aqueous-phase Si–O bond rupture by OH⁻ in a strained SiO2 model (Si(OH)2-O unit of the Si(OH)2O(SiH2O) ring), 3 additional explicit H₂O, etchant at 1 mol L⁻¹, associative reaction path by ωB97M-V/SMD//B3LYP-D4 (remark: this method missed its lab check; the change with temperature is unreliable) => overall free-energy barrier ΔG‡ (80 °C, largest climb from the reactants or any earlier minimum) 42.3 kJ/mol, log10 of the reaction rate per bond in 1/s from the Eyring equation at 80 °C with 1 M etchant 6.6
the reaction CH3C(CH)OH* → CH3C(CH)O* + H* on Ir(211) by rev-vdW-DF2 (remark: the barrier may be too low, as DFT didn't follow the whole path) => breaking O-H bond distance at the TS 1.59 angstrom, TS imaginary mode frequency with a frozen slab (absolute value) 140 cm⁻¹, q_ads(TS), net Bader charge -0.19 e, ΔZPE‡ (forward) -0.19 eV
SiH2I2/H(1 ML, fcc)/Ru(0001), non-dissociative adsorption, θ = 0.99 nm⁻² by rev-vdW-DF2 (remark: not checked against measurements) => adsorption energy (negative if bound) -0.45 eV
alpha-Ga2O3 in R-3c, point defect Mg(Ga) by HSE06 hybrid DFT (remark: the host's gap may be too narrow; not checked against measurements) => (1−/1+) defect level above the top of the valence band 0.85 eV, (1−/1+) defect level below the bottom of the conduction band 3.79 eV
amorphous SiO2 with 4.1 OH per nm², C atom (in C5H13O2Si; bonded to 3 H and O; one of 2 alike) of the adsorbed product of the step O-H* + Si(nPr)(OMe)3 → O-Si(nPr)(OMe)2* + MeOH, coverage 0.69 per nm² by PBEsol ΔSCF on r²SCAN+rVV10 geometries (remark: its lab check passed, but had no case like this; one small patch, and a learned potential made the glass; the surface is metastable, as it has a lower form; the product may have lower forms) => C 1s binding energy (referenced to the vacuum level of the adsorbate-free surface, calibrated to one measured line) 292.43 eV
amorphous 3:1:1 indium-gallium-zinc oxide, In atom (bonded to 6 O; 3.88 Å from the defect) at an O vacancy (charge +2; the missing O was bonded to 2 In, 1 Ga and 1 Zn; nearest metals Zn at 2.1 Å, In at 2.4 Å, Ga at 2.5 Å, In at 2.7 Å and Zn at 3.3 Å) by LAK on r²SCAN geometries (remark: such values missed their lab check, which had only other elements; a learned potential made the glass; includes a lasting rearrangement of the glass) => indium-115 quadrupolar coupling C_Q 127 MHz
the gas-phase dissociation SiCl2(NH3)⁻ (in loosely held pieces) → SiCl(NH3) + Cl⁻ by ωB97M-V//ωB97X-D3(BJ) (remark: not checked against measurements) => reaction energy for dissociation at 0 K 1.45 eV
shorted metal-ferroelectric-metal structure of Pca2_1 Hf0.5Zr0.5O2(001) with Ti-terminated TiN(111) as top and bottom electrodes, 8 cation planes thick, ordered alloy, rock-salt TiN strained to fit the film, abrupt single-domain model, polarization counted from cubic fluorite, with 1/6 O removed for each outermost cation at its top interface, polarized away from the top interface by RPBE on r²SCAN+rVV10 geometries (remark: the same calculation in HSE06 missed its lab check; the film became distorted at an interface) => n-type Schottky barrier with polarisation pointing away from the interface 0.71 eV, electron barrier height for polarization directed toward the interface 0.44 eV, hole SBH at the interface on the tail side of the polarization vector 3.41 eV, φ_Bp at the interface where P points from the film into the electrode 3.68 eV
amorphous In-Ga-Zn oxide (In:Ga:Zn = 5:1:6), In atom (neighbours O at 2.02, 2.05, 2.13 and 2.13 Å; nearest metal Zn at 3.04 Å; 2.29 Å from the defect) at an O vacancy (charge +2; the missing O was bonded to 1 In, 1 Ga and 2 Zn; nearest metals Zn at 2.0 Å, Ga at 2.1 Å, In at 2.3 Å, Zn at 2.8 Å and Zn at 3.0 Å) by r2SCAN meta-GGA (remark: such values missed their lab check, which had only other elements; a learned potential made the glass) => indium-115 quadrupolar coupling C_Q 589 MHz, EFG tensor asymmetry 0.32
layered hexagonal (held flat) GaN with Ca on 4.17% of the cation sites and Hf on 4.17% of the cation sites, stress-free, one quasi-random Ga44Ca2Hf2N48 cell by r²SCAN+rVV10 (remark: not checked against measurements) => a lattice parameter 3.351 angstrom, unit-cell dimension along the c axis 4.683 angstrom
amorphous In-Ga-O with In:Ga = 1:1, O atom (bonded to 1 In and 2 Ga; 3.80 Å from the defect) at interstitial H (charge -1; as H on metal; nearest metals In at 1.8 Å, Ga at 2.7 Å, In at 2.8 Å, Ga at 2.9 Å and Ga at 3.1 Å) by LAK on r²SCAN geometries (remark: such values missed their lab check; a learned potential made the glass; usually not the lowest form at this charge) => ¹⁷O quadrupole coupling constant (C_Q) 6.18 MHz
reactant complex of the gas-phase reaction MoF6 + cyclo[NHSiH2NHSiH2] → Mo(cyclo[NSiH2NHSiH2])F5 + HF, singlet; second reactant: a molecular model of a silazane ring of two Si; surface modeled: silicon nitride by ωB97X-D3(BJ) => Hirshfeld charge of the first reactant fragment -0.20 e
amorphous In-Ga-Zn oxide (In:Ga:Zn = 10:1:1), O atom (neighbours In at 2.12 Å (which has 5 O), In at 2.14 Å (5 O), In at 2.20 Å (5 O), Zn at 2.32 Å (5 O)), defect-free, quenched sample 1, 1 eV broadening, energy scale calibrated to ZnO's measured peak by r²SCAN with a full core hole (remark: not checked against measurements; a learned potential made the glass) => cross section at the 1st of 2 maxima in the O K-edge NEXAFS spectrum 1.08 Mb, cross section at the 2nd of 2 maxima in the O K-edge NEXAFS 0.85 Mb
HfO2 (hafnium oxide) in Pca2_1, point defect Sr(Hf) by r²SCAN with HSE06 band edges (remark: a charge may not be stable; a further charge may be stable) => maximum stable charge state, q_max 2 e
[Al(C5H7O2)(OH)(H2O)3]⁺(aq), octahedral, singlet, ligand bound by 2 carbonyl O; ligand, in any protonation state: acetylacetonate by B3LYP-D4/C-PCM with no outer waters => length of the O–H bond to the most positive H atom 0.972 angstrom, zero-point energy 530.0 kJ/mol, coordination number of aluminum 6
the reaction MoOCl4* → MoOCl3* + Cl* on Si-terminated hexagonal MoSi2(10-11) by harmonic transition-state theory on rev-vdW-DF2 (remark: this method missed its lab check on barriers; it probably has a faster way to split) => log10(k_1/s⁻¹), forward step, T = 200 °C 11.7, log10(k_1/s⁻¹), forward step, T = 300 °C 11.9, log10(k_1/s⁻¹), forward step, T = 400 °C 12.1, log10 of the reverse rate constant in s⁻¹ at 300 °C, per site at unit coverages 4.1, log₁₀ of the surface reaction probability per collision from the gas phase at 300 °C 0.0
Ag atom occupying an W site in amorphous W4N, avg. over sites by RPBE on r²SCAN geometries (remark: not checked against measurements; a learned potential made the glass; only 2 sites gave a value; sites were chosen for an easy hop of the host's atom) => E_bind to an adjacent W vacancy (> 0 for attraction) 0.47 eV, jump barrier into an adjacent tungsten vacancy 0.20 eV, difference in vacancy-mediated diffusion activation energy from W self-diffusion, taken as barrier difference less vacancy binding energy -1.15 eV
amorphous MoO3 with 4.1 OH/nm² (model of the native oxide on Mo), MoCl5 adsorbed on a full inhibitor layer of butanethiol (bound by BuSH + OH* → C4H9S* + H2O; 4.1 per nm²), in-plane cell area 1.46 nm² by optB88-vdW//r²SCAN+rVV10 (remark: not checked against measurements; one patch of a glass that a learned potential made) => molecular adsorption energy (negative if bound) -0.97 eV
β-Si3N4, point defect Sb(Si), net charge +1 e by DFT (PBEsol) (remark: its small supercell probably lowers the symmetry) => minimum principal value of the onsite force-constant tensor Φ_ii of the antimony atom 30.7 eV/Å², on-site IFC of Sb (intermediate axis) 38.7 eV/Å², on-site force constant of Sb along the stiffest direction 42.7 eV/Å²
heavily As-doped Si3Ge (P-4m2) with 2.08% substitution on the Si sublattice (7.5×10²⁰ cm⁻³), ordered alloy, periodic array of neutral dopants, site beside 2 Si and 2 Ge, at the undoped r2SCAN lattice, site symmetry mm2, no spin-orbit coupling by r2SCAN meta-GGA (remark: not checked against measurements; another form is close in energy, and other methods may prefer it) => band velocity at the Fermi surface normalized to the undoped band's (corrected for the dopant array's band folding) 0.98, retained spectral weight (unfolded band, Fermi surface) 91 %, relative As weight in the band's Fermi-surface states 5.0 %, replaced-atom character of the undoped band at the Fermi surface 1.5 %
bare TiN(100), RuO4 adsorbed on a full inhibitor layer of CF3COOH (bound by CF3COOH → C2O2F3* + ½ H2; 5.6 per nm²), less one molecule per cell,, 1.78 nm² cell by rev-vdW-DF2//r²SCAN+rVV10 (remark: not checked against measurements) => molecular adsorption energy (negative if bound) -3.34 eV
aqueous reaction with reactants H2O and SiH2(OH)(SiH2SiH3) and products SiH2(OH)2 and Si2H6, 1 M undissociated species in pure water, implicit solvent only by PBE0-D3(BJ)/SMD//B3LYP-D4 (remark: checked against only a few measurements) => reaction free energy at 25 °C -93.4 kJ/mol
reaction SiCl2OC(CH3)(CHC(CH3)(O))* → acac* + SiCl2* on Ni/Si-terminated NiSi(010) (axes b < a < c), acac: acetylacetonate by optB88-vdW//rev-vdW-DF2 (remark: not checked against measurements) => ΔE_r (each adsorbed species calculated separately) -0.60 eV
MoOCl4 adsorbed on fluorinated α-Al2O3(0001), with 15.3 bridging F per nm², coverage 0.73 per nm², intact by RPBE-D3//r²SCAN+rVV10 (remark: not checked against measurements) => adsorption energy (negative if bound) -0.49 eV